First-principles data

hafnium-doped cubic SrTiO3 (space group Pm-3m), 6.25% Ti-site substitution, 1.0×10²¹ cm⁻³, periodically doped with neutral impurities, r2SCAN cell parameters from before doping, excluding SOC / r²SCAN (remark: the same calculation in HSE06 missed its lab check; forms that distort the whole host were lower) / theoretical doped-minus-undoped band gap difference using the host-like band edges: 0.063 eV
α-Ga2O3:H (R-3c) with H_O on 2.08% of O sites, 1.3×10²¹ cm⁻³, periodically doped with neutral impurities, r2SCAN cell parameters from before doping, excluding SOC / HSE06 on r2SCAN geometries (remark: this method missed its lab check) / theoretical doped-minus-undoped band gap difference using the host-like band edges: 0.086 eV
ZnTe (F-43m) with I on 3.12% of the Te sites (5.6×10²⁰ cm⁻³), periodic array of neutral dopants, at the undoped r2SCAN+rVV10 lattice, no spin-orbit coupling / HSE06 on r2SCAN geometries (remark: this method missed its lab check) / theoretical doped-minus-undoped band gap difference using the host-like band edges: -0.016 eV
crystalline InAlP2 (P-4m2) with 3.4×10²⁰ cm⁻³ of Zn impurities at 3.12% In-site occupancy, ordered alloy phase, periodic dopants in the neutral charge state, undoped r2SCAN lattice vectors, spin-orbit effects omitted / TASK on r2SCAN geometries (remark: the same calculation in HSE06 missed its lab check; the band edge that is followed isn't the host's outermost in this method) / theoretical doped-minus-undoped band gap difference using the host-like band edges: -0.018 eV